With DFT (r2SCAN), we obtain for monoclinic Au3Al3Se5S in Cm a shear modulus (Hill average) of 24.08 GPa, a Young's modulus (Hill average) of 64.96 GPa, an energy of mixing from AuAlS2 and AuAlSe2 in the R-3m structure of 7.079 meV/atom, a Poisson's ratio (Hill average) of 0.349, a longitudinal speed of sound in a polycrystal of 3.902 km/s and a transverse speed of sound in a polycrystal of 1.879 km/s.
With MACE-MPA-0 (machine-learned potential), we obtain for orthorhombic VRuCoNi in Pmmm a shear modulus (Hill average) of 127.2 GPa, a Young's modulus (Hill average) of 325.9 GPa and a Poisson's ratio (Hill average) of 0.281.
With rigid-ion Morse (force field), we obtain for LiNbO3-type ZnTiO3 in R3c a shear modulus (Hill average) of 105.3 GPa, a Young's modulus (Hill average) of 269.4 GPa, an elastic constant C11 of 355.9 GPa, an elastic constant C12 of 132.4 GPa, an elastic constant C13 of 122.1 GPa and an elastic constant C33 of 359.6 GPa.
With PET-OMat-S+D3(BJ) (machine-learned potential), we obtain for AlGa5N5P in P1 a shear modulus (Hill average) of 90.13 GPa, a Young's modulus (Hill average) of 225.2 GPa, a highest zone-centre vibration of the computed cell of 686.7 cm⁻¹, an energy of mixing from Al6N5P and Ga6N5P in the R3 structure of 4.672 meV/atom, a Poisson's ratio (Hill average) of 0.249 and a Vickers hardness (empirical estimate) of 13.61 GPa.
Calculations on tetragonal Hf4GeSi in I422 with PET-OMat-S (machine-learned potential) yield a shear modulus (Hill average) of 89.26 GPa, a Young's modulus (Hill average) of 218.9 GPa, an elastic constant C11 of 233.8 GPa, an elastic constant C12 of 84.51 GPa, an elastic constant C13 of 81.02 GPa and an elastic constant C33 of 239.6 GPa.
With rVV10, we obtain for monoclinic In5Ga3Te2Se6 in Cm a shear modulus (Hill average) of 13.51 GPa, a Young's modulus (Hill average) of 34.72 GPa and a Poisson's ratio (Hill average) of 0.285.
Calculations on orthorhombic Na2PbI4 in Cmmm with DFT (PBEsol) yield a shear modulus (Hill average) of 6.60 GPa, a Young's modulus (Hill average) of 16.56 GPa and a Poisson's ratio (Hill average) of 0.254.
Calculations on monoclinic SrCF in C2/m with DFT (LDA) yield a shear modulus (Hill average) of 24.29 GPa, a Young's modulus (Hill average) of 64.92 GPa, a Poisson's ratio (Hill average) of 0.336, a longitudinal speed of sound in a polycrystal of 4.998 km/s and a transverse speed of sound in a polycrystal of 2.482 km/s.
With PET-OMat-S (machine-learned potential), we obtain for hexagonal Sc2RhGa3 in P6_3/mmc a shear modulus (Hill average) of 60.59 GPa, a Young's modulus (Hill average) of 152.5 GPa, an elastic constant C11 of 168.3 GPa, an elastic constant C12 of 65.55 GPa, an elastic constant C13 of 72.88 GPa and an elastic constant C33 of 191.7 GPa.
With PET-OMat-S (machine-learned potential), we obtain for orthorhombic TiNbMo4 in Cmmm a shear modulus (Hill average) of 73.22 GPa, a Young's modulus (Hill average) of 196.8 GPa, a Poisson's ratio (Hill average) of 0.344, a longitudinal speed of sound in a polycrystal of 5.854 km/s, a transverse speed of sound in a polycrystal of 2.858 km/s and an elastic Debye temperature of 377.8 K.
With PET-MAD-S 1.6 (machine-learned potential), we obtain for monoclinic Au4Ag4GaSn in C2 a shear modulus (Hill average) of 15.19 GPa, a Young's modulus (Hill average) of 43.14 GPa, a highest zone-centre vibration of the computed cell of 152.6 cm⁻¹, an energy of mixing from Au2Ag2Ga and Au2Ag2Sn in the C2/c structure of 5.181 meV/atom, a Poisson's ratio (Hill average) of 0.420 and a longitudinal speed of sound in a polycrystal of 2.917 km/s.
With SevenNet-0 (machine-learned potential), we obtain for hexagonal BaMn2Al9 in P6/mmm a shear modulus (Hill average) of 23.62 GPa, a Young's modulus (Hill average) of 64.31 GPa, an elastic constant C11 of 117.3 GPa, an elastic constant C12 of 83.15 GPa, an elastic constant C13 of 54.54 GPa and an elastic constant C33 of 92.93 GPa.
With rVV10, we obtain for Ca2PbBr6 in C2/m a shear modulus (Hill average) of 8.26 GPa, a Young's modulus (Hill average) of 21.57 GPa and a Poisson's ratio (Hill average) of 0.306.
With PET-OMAD-S (machine-learned potential), we obtain for La4Y2SbP3 in Amm2 a shear modulus (Hill average) of 32.09 GPa, a Young's modulus (Hill average) of 82.79 GPa, a highest zone-centre vibration of the computed cell of 248.9 cm⁻¹, an energy of mixing from La2YSb2 and La2YP2 in the P4/mbm structure of 15.61 meV/atom, a Poisson's ratio (Hill average) of 0.290 and a longitudinal speed of sound in a polycrystal of 4.235 km/s.
With PET-OMat-S (machine-learned potential), we obtain for Co2Ni4Al9 in R3 a shear modulus (Hill average) of 78.57 GPa, a Young's modulus (Hill average) of 197.0 GPa, a highest zone-centre vibration of the computed cell of 391.7 cm⁻¹, an energy of mixing from Co2Al3 and Ni2Al3 in the P-3m1 structure of -4.801 meV/atom, a Poisson's ratio (Hill average) of 0.254 and a longitudinal speed of sound in a polycrystal of 7.049 km/s.
Calculations on cubic YRhPdZn in F-43m with SevenNet-l3i5 (machine-learned potential) yield a shear modulus (Hill average) of 6.40 GPa, a Young's modulus (Hill average) of 18.85 GPa, an elastic constant C11 of 120.2 GPa, an elastic constant C12 of 107.1 GPa, an elastic constant C44 of 6.33 GPa and a Poisson's ratio (Hill average) of 0.472.
Calculations on Al5InN5As in Cm with MACE-MPA-0 (machine-learned potential) yield a shear modulus (Hill average) of 71.79 GPa, a Young's modulus (Hill average) of 186.4 GPa, a highest zone-centre vibration of the computed cell of 726.8 cm⁻¹, an energy of mixing from In6N5As and Al6N5As in the P31m structure of 34.15 meV/atom, a Poisson's ratio (Hill average) of 0.298 and a Vickers hardness (empirical estimate) of 10.84 GPa.
Calculations on Cu2SnTe2S in Cc with SevenNet-0 (machine-learned potential) yield a shear modulus (Hill average) of 9.64 GPa, a Young's modulus (Hill average) of 27.11 GPa, a highest zone-centre vibration of the computed cell of 269.9 cm⁻¹, an energy of mixing from Cu2SnS3 and Cu2SnTe3 in the Cc structure of 17.70 meV/atom, a Poisson's ratio (Hill average) of 0.406 and a longitudinal speed of sound in a polycrystal of 3.288 km/s.
With DFT (PBEsol), we obtain for monoclinic Ba2MgAl2As4 in C2/m a shear modulus (Hill average) of 27.94 GPa, a Young's modulus (Hill average) of 70.32 GPa, a Poisson's ratio (Hill average) of 0.258, a longitudinal speed of sound in a polycrystal of 4.210 km/s and a transverse speed of sound in a polycrystal of 2.404 km/s.
With PET-OMat-S (machine-learned potential), we obtain for RuAl12 in Im-3 a shear modulus (Hill average) of 49.60 GPa, a Young's modulus (Hill average) of 125.6 GPa, an elastic constant C11 of 141.0 GPa, an elastic constant C12 of 63.88 GPa, an elastic constant C44 of 58.71 GPa and a Poisson's ratio (Hill average) of 0.266.
With PET-OMat-S+D3(BJ) (machine-learned potential), we obtain for orthorhombic SrYCuSTe2 in Cmcm a shear modulus (Hill average) of 33.26 GPa, a Young's modulus (Hill average) of 82.51 GPa, a highest zone-centre vibration of the computed cell of 274.8 cm⁻¹, a Poisson's ratio (Hill average) of 0.240, a longitudinal speed of sound in a polycrystal of 4.105 km/s and a transverse speed of sound in a polycrystal of 2.400 km/s.
With PET-OMAD-S (machine-learned potential), we obtain for Ba2Mg2BiSbH2 in P21/m a shear modulus (Hill average) of 21.99 GPa, a Young's modulus (Hill average) of 53.50 GPa, a Poisson's ratio (Hill average) of 0.217, a longitudinal speed of sound in a polycrystal of 3.329 km/s, a transverse speed of sound in a polycrystal of 2.002 km/s and an elastic Debye temperature of 226.0 K.
Calculations on triclinic LiLuSeS in P1 with hybrid DFT (HSE06) yield a shear modulus (Hill average) of 29.95 GPa, a Young's modulus (Hill average) of 74.51 GPa, an energy of mixing from LiLuS2 and LiLuSe2 in the R-3m structure of 6.240 meV/atom, a Poisson's ratio (Hill average) of 0.244, a longitudinal speed of sound in a polycrystal of 3.892 km/s and a transverse speed of sound in a polycrystal of 2.266 km/s.
With EAM (force field), we obtain for monoclinic Fe3Pt5Ni2 in P2/m a shear modulus (Hill average) of 55.14 GPa, a Young's modulus (Hill average) of 152.2 GPa, a Poisson's ratio (Hill average) of 0.380, a longitudinal speed of sound in a polycrystal of 4.168 km/s, a transverse speed of sound in a polycrystal of 1.833 km/s and an elastic Debye temperature of 263.7 K.